Q: What does r2SCAN+U and HSE06 give for triclinic MnSb<sub>3</sub>P<sub>6</sub>O<sub>24</sub> (space group No. 1) (remark: signs depend on the cell's orientation)?
A: The piezoelectric stress coefficient (e31) is 0.00 C/m², the piezoelectric stress coefficient (e32) is -0.01 C/m², the piezoelectric stress coefficient (e33) is -0.05 C/m², the piezoelectric stress coefficient (e34) is -0.07 C/m², the piezoelectric stress coefficient (e35) is 0.03 C/m² and the piezoelectric stress coefficient (e36) is 0.02 C/m².

Q: What does r2SCAN and HSE06 give for AuAlCr4S8 (space group F-43m) (remark: signs depend on the cell's orientation)?
A: The piezoelectric stress coefficient (e14) is -0.09 C/m².

Q: What does r2SCAN+rVV10 and r2SCAN give for monoclinic ZnMg<sub>2</sub>Te<sub>3</sub> (space group No. 9) (remark: signs depend on the cell's orientation)?
A: The piezoelectric stress coefficient (e11) is 0.07 C/m², the piezoelectric stress coefficient (e12) is -0.08 C/m², the piezoelectric stress coefficient (e13) is 0.00 C/m², the piezoelectric stress coefficient (e15) is 0.05 C/m², the piezoelectric stress coefficient (e24) is 0.05 C/m² and the piezoelectric stress coefficient (e26) is -0.07 C/m².

Task: estimate the r²SCAN result for CuHg2BS4 (space group I-4) (remark: signs depend on the cell's orientation).
Answer: piezoelectric stress coefficient (e14) -0.61 C/m², piezoelectric stress coefficient (e15) -0.01 C/m², piezoelectric stress coefficient (e31) -0.13 C/m² and piezoelectric stress coefficient (e36) 0.22 C/m²

Task: estimate the r2SCAN+rVV10 and r2SCAN result for monoclinic Al<sub>4</sub>InAgSe<sub>8</sub> (space group No. 5) (remark: signs depend on the cell's orientation).
Answer: piezoelectric stress coefficient (e34) -0.17 C/m² and piezoelectric stress coefficient (e36) -0.08 C/m²

Q: What does r2SCAN+rVV10 and r2SCAN give for monoclinic BaAsSe<sub>2</sub> (space group No. 5) (remark: signs depend on the cell's orientation)?
A: The piezoelectric stress coefficient (e14) is 0.03 C/m², the piezoelectric stress coefficient (e16) is -0.13 C/m², the piezoelectric stress coefficient (e21) is 0.01 C/m², the piezoelectric stress coefficient (e22) is -0.07 C/m², the piezoelectric stress coefficient (e23) is -0.15 C/m² and the piezoelectric stress coefficient (e25) is 0.09 C/m².

Task: estimate the r²SCAN result for hexagonal Cs<sub>3</sub>B<sub>6</sub>H<sub>12</sub>S<sub>4</sub>Br (space group No. 186) (remark: signs depend on the cell's orientation).
Answer: piezoelectric stress coefficient (e15) -0.04 C/m², piezoelectric stress coefficient (e31) -0.03 C/m² and piezoelectric stress coefficient (e33) 0.15 C/m²

Task: estimate the r2SCAN+U and HSE06 result for trigonal MnCaTeO<sub>6</sub> (space group No. 149) (remark: signs depend on the cell's orientation).
Answer: piezoelectric stress coefficient (e14) 0.00 C/m² and piezoelectric stress coefficient (e22) -0.26 C/m²

Q: What does r²SCAN give for cubic CoSbS (space group No. 198) (remark: signs depend on the cell's orientation)?
A: The piezoelectric stress coefficient (e14) is -0.10 C/m².

Q: What does r2SCAN+rVV10 and r2SCAN give for monoclinic C<sub>6</sub>H<sub>16</sub>Cl<sub>2</sub>N<sub>2</sub>O<sub>3</sub> (space group No. 4) (remark: signs depend on the cell's orientation)?
A: The piezoelectric stress coefficient (e14) is 0.03 C/m², the piezoelectric stress coefficient (e16) is -0.04 C/m², the piezoelectric stress coefficient (e21) is -0.14 C/m², the piezoelectric stress coefficient (e22) is 0.06 C/m², the piezoelectric stress coefficient (e23) is 0.04 C/m² and the piezoelectric stress coefficient (e25) is 0.01 C/m².

Task: estimate the r2SCAN+rVV10 and r2SCAN result for BaGa2Se4 (space group I422) (remark: signs depend on the cell's orientation).
Answer: piezoelectric stress coefficient (e14) -0.13 C/m²

Q: What does r2SCAN+rVV10 and r2SCAN give for rhombohedral Sr<sub>9</sub>As<sub>4</sub>S<sub>15</sub> (space group No. 160) (remark: signs depend on the cell's orientation)?
A: The piezoelectric stress coefficient (e15) is -0.11 C/m², the piezoelectric stress coefficient (e22) is -0.08 C/m², the piezoelectric stress coefficient (e31) is -0.05 C/m² and the piezoelectric stress coefficient (e33) is 0.43 C/m².

Q: What does r2SCAN+rVV10 and r2SCAN give for triclinic AlPSe<sub>3</sub>S (space group No. 1) (remark: signs depend on the cell's orientation)?
A: The piezoelectric stress coefficient (e11) is 0.06 C/m², the piezoelectric stress coefficient (e12) is 0.05 C/m², the piezoelectric stress coefficient (e13) is 0.02 C/m², the piezoelectric stress coefficient (e14) is -0.02 C/m², the piezoelectric stress coefficient (e15) is 0.04 C/m² and the piezoelectric stress coefficient (e16) is 0.02 C/m².

Task: estimate the r²SCAN result for triclinic AsP<sub>2</sub>O<sub>7</sub> (space group No. 1) (remark: signs depend on the cell's orientation).
Answer: piezoelectric stress coefficient (e21) 0.07 C/m², piezoelectric stress coefficient (e22) 0.02 C/m², piezoelectric stress coefficient (e23) 0.05 C/m², piezoelectric stress coefficient (e24) 0.29 C/m², piezoelectric stress coefficient (e25) -0.14 C/m² and piezoelectric stress coefficient (e26) 0.15 C/m²

Task: estimate the r2SCAN+rVV10 and r2SCAN result for Ag2InGaTe2Se2 (space group C2) (remark: signs depend on the cell's orientation).
Answer: piezoelectric stress coefficient (e34) 0.24 C/m² and piezoelectric stress coefficient (e36) 0.00 C/m²

Task: estimate the r2SCAN+rVV10 and r2SCAN result for orthorhombic GeO (space group No. 31) (remark: signs depend on the cell's orientation).
Answer: piezoelectric stress coefficient (e15) 0.61 C/m², piezoelectric stress coefficient (e24) -0.11 C/m², piezoelectric stress coefficient (e31) 0.84 C/m², piezoelectric stress coefficient (e32) 0.01 C/m² and piezoelectric stress coefficient (e33) 0.14 C/m²

Task: estimate the r2SCAN+rVV10 and r2SCAN result for monoclinic CdHg<sub>2</sub>S<sub>3</sub> (space group No. 9) (remark: signs depend on the cell's orientation).
Answer: piezoelectric stress coefficient (e11) 0.47 C/m², piezoelectric stress coefficient (e12) -0.49 C/m², piezoelectric stress coefficient (e13) 0.02 C/m², piezoelectric stress coefficient (e15) 0.34 C/m², piezoelectric stress coefficient (e24) 0.34 C/m² and piezoelectric stress coefficient (e26) -0.46 C/m²

Task: estimate the r²SCAN result for TaPtGa (space group F-43m) (remark: signs depend on the cell's orientation).
Answer: piezoelectric stress coefficient (e14) 0.26 C/m²

Task: estimate the r²SCAN result for orthorhombic Ca<sub>3</sub>B<sub>4</sub>H<sub>12</sub>O<sub>3</sub> (space group No. 36) (remark: signs depend on the cell's orientation).
Answer: piezoelectric stress coefficient (e15) -0.14 C/m², piezoelectric stress coefficient (e24) 0.15 C/m², piezoelectric stress coefficient (e31) 0.07 C/m², piezoelectric stress coefficient (e32) 0.14 C/m² and piezoelectric stress coefficient (e33) -0.06 C/m²

Task: estimate the r²SCAN result for Li2GeO3 (space group Cmc21) (remark: signs depend on the cell's orientation).
Answer: piezoelectric stress coefficient (e15) -0.16 C/m², piezoelectric stress coefficient (e24) -0.22 C/m², piezoelectric stress coefficient (e31) -0.27 C/m², piezoelectric stress coefficient (e32) -0.39 C/m² and piezoelectric stress coefficient (e33) 1.09 C/m²

Q: What does r²SCAN give for berlinite-type GaPO<sub>4</sub> (remark: signs depend on the cell's orientation)?
A: The piezoelectric stress coefficient (e11) is 0.22 C/m² and the piezoelectric stress coefficient (e14) is 0.11 C/m².

Q: What does r2SCAN+rVV10 and r2SCAN give for MoTeS (space group R3m) (remark: signs depend on the cell's orientation)?
A: The piezoelectric stress coefficient (e15) is -0.08 C/m², the piezoelectric stress coefficient (e22) is -0.61 C/m², the piezoelectric stress coefficient (e31) is -0.09 C/m² and the piezoelectric stress coefficient (e33) is -0.55 C/m².

Task: estimate the r2SCAN and HSE06 result for hexagonal Os<sub>3</sub>Ba<sub>5</sub>O<sub>15</sub>Cl (space group No. 185) (remark: signs depend on the cell's orientation).
Answer: piezoelectric stress coefficient (e15) -0.19 C/m², piezoelectric stress coefficient (e31) 0.05 C/m² and piezoelectric stress coefficient (e33) -0.23 C/m²

Task: estimate the r²SCAN result for monoclinic ZrLaF<sub>7</sub> (space group No. 4) (remark: signs depend on the cell's orientation).
Answer: piezoelectric stress coefficient (e34) -0.01 C/m² and piezoelectric stress coefficient (e36) -0.04 C/m²

Q: What does r2SCAN+rVV10 and r2SCAN give for rhombohedral Ge<sub>8</sub>Te<sub>7</sub>Se (space group No. 160) (remark: signs depend on the cell's orientation)?
A: The piezoelectric stress coefficient (e15) is -2.53 C/m², the piezoelectric stress coefficient (e22) is 0.83 C/m², the piezoelectric stress coefficient (e31) is 0.23 C/m² and the piezoelectric stress coefficient (e33) is -1.79 C/m².

Q: What does r²SCAN give for trigonal PtNa<sub>2</sub>F<sub>6</sub> (space group No. 150) (remark: signs depend on the cell's orientation)?
A: The piezoelectric stress coefficient (e11) is 0.04 C/m² and the piezoelectric stress coefficient (e14) is -0.01 C/m².

Q: What does r2SCAN+rVV10 and r2SCAN give for AgCd2InS4 (space group Cm) (remark: signs depend on the cell's orientation)?
A: The piezoelectric stress coefficient (e31) is 0.35 C/m², the piezoelectric stress coefficient (e32) is -0.05 C/m², the piezoelectric stress coefficient (e33) is -0.21 C/m² and the piezoelectric stress coefficient (e35) is 0.05 C/m².

Task: estimate the r²SCAN result for trigonal PdSrTeO<sub>6</sub> (space group No. 149) (remark: signs depend on the cell's orientation).
Answer: piezoelectric stress coefficient (e14) -0.02 C/m² and piezoelectric stress coefficient (e22) -0.30 C/m²

Task: estimate the r²SCAN result for monoclinic CsVO<sub>5</sub>Se (space group No. 4) (remark: signs depend on the cell's orientation).
Answer: piezoelectric stress coefficient (e14) -0.06 C/m², piezoelectric stress coefficient (e16) 0.06 C/m², piezoelectric stress coefficient (e21) 0.01 C/m², piezoelectric stress coefficient (e22) 0.10 C/m², piezoelectric stress coefficient (e23) 0.01 C/m² and piezoelectric stress coefficient (e25) 0.09 C/m²

Task: estimate the r2SCAN+rVV10 and r2SCAN result for monoclinic AsOF (space group No. 4) (remark: signs depend on the cell's orientation).
Answer: piezoelectric stress coefficient (e14) 0.13 C/m², piezoelectric stress coefficient (e16) -0.05 C/m², piezoelectric stress coefficient (e21) -0.19 C/m², piezoelectric stress coefficient (e22) -0.47 C/m², piezoelectric stress coefficient (e23) -0.19 C/m² and piezoelectric stress coefficient (e25) 0.09 C/m²

Task: estimate the r²SCAN result for cubic WMgSrBaO<sub>6</sub> (space group No. 216) (remark: signs depend on the cell's orientation).
Answer: piezoelectric stress coefficient (e14) -0.43 C/m²

Q: What does r2SCAN+U and HSE06 give for SrCrIrO6 (space group P312) (remark: signs depend on the cell's orientation)?
A: The piezoelectric stress coefficient (e14) is -0.16 C/m² and the piezoelectric stress coefficient (e22) is 0.19 C/m².